Simulation summary

With r2SCAN+rVV10, we obtain for TlAgI2 (I4/mcm) an effective mass of electrons of 0.45 m₀.
With r2SCAN+rVV10, we obtain for As1 Br6 Cu1 Tl1 (C2, #5) an effective mass of electrons of 5.00 m₀.